First-principles data

formula, symmetry, case, theory, remark, result
SbAs3, No. 166, -, r2SCAN, doubtful, density of states N(E) averaged over approximately E_F ± 0.4 eV 0.147 states/eV per atom
MoWTe4, No. 31, -, PBE, -, density of states N(E) averaged over approximately E_F ± 0.4 eV 0.330 states/eV per atom
YMnCo, Imma, "neutral Co vacancy, 36-atom cell", PBEsol, -, density of states N(E) averaged over approximately E_F ± 0.4 eV 1.114 states/eV per atom; electron spin polarization in an energy window around E_F -9.44 %; net spin magnetisation per cell 29.9 μ_B; maximum spin magnetic moment on a single atom 2.321 μ_B
TaNbSi2, No. 25, "As on the Si site (next to 2 Nb, 6 Si and 4 Ta), dopant: As, 12.5%", PBEsol, -, density of states N(E) averaged over approximately E_F ± 0.4 eV 0.453 states/eV per atom
CuSnO2, No. 99, "Al on the Cu site, 1 in every 8 substituted", LDA, -, density of states N(E) averaged over approximately E_F ± 0.4 eV 0.311 states/eV per atom
AuAg3Mg4, No. 229, "Cu on the Mg site, 1 in every 16 substituted", r2SCAN, doubtful, density of states N(E) averaged over approximately E_F ± 0.4 eV 0.304 states/eV per atom
Ni5PdFeMn, No. 38, -, PW91, -, density of states N(E) averaged over approximately E_F ± 0.4 eV 0.803 states/eV per atom; electron spin polarization in an energy window around E_F -30.04 %; maximum spin magnetic moment on a single atom 3.356 μ_B
WSiC2, No. 156, "neutral Si on the W site (site 1 of 2), calculated in a cell of 32 atoms", LDA, -, density of states N(E) averaged over approximately E_F ± 0.4 eV 0.317 states/eV per atom
Fe2ZnGe, P4/mmm, -, PBEsol, -, density of states N(E) averaged over approximately E_F ± 0.4 eV 1.106 states/eV per atom; electron spin polarization in an energy window around E_F -54.24 %; maximum spin magnetic moment on a single atom 0.793 μ_B
hcp Ni, -, "Cu on a lattice site, dopant: Cu, 6.25%", RPBE, -, density of states N(E) averaged over approximately E_F ± 0.4 eV 1.558 states/eV per atom; electron spin polarization in an energy window around E_F -70.19 %; net spin magnetisation per cell 9.119 μ_B; maximum spin magnetic moment on a single atom 0.632 μ_B
MoTaS2Se2, No. 187, "Re on the Ta site, 1 in every 4 substituted", optB88-vdW, -, density of states N(E) averaged over approximately E_F ± 0.4 eV 0.223 states/eV per atom
B1 LaTe, -, "Br on the Te site, 1 in every 16 substituted", AM05, -, density of states N(E) averaged over approximately E_F ± 0.4 eV 0.697 states/eV per atom
Ti3W3Al2C4, P-3m1, -, r2SCAN, -, density of states N(E) averaged over approximately E_F ± 0.4 eV 0.402 states/eV per atom
AlBNSb, P-6m2, -, LDA, doubtful, density of states N(E) averaged over approximately E_F ± 0.4 eV 0.098 states/eV per atom
NbMoS4, P-6m2, "neutral S-on-Nb antisite, 24-atom cell", GFN1-xTB (tight binding), -, density of states N(E) averaged over approximately E_F ± 0.4 eV 0.338 states/eV per atom
Mo2WNbSe8, No. 25, "As on the Se site (site 1 of 4), 1 in every 16 substituted", GFN1-xTB (tight binding), -, density of states N(E) averaged over approximately E_F ± 0.4 eV 0.451 states/eV per atom